Calculated properties

zinc-blende SiSn was studied in PET-OMat-S (machine-learned potential), where its energy relative to the P3m1 phase equals -1.06 meV atom⁻¹.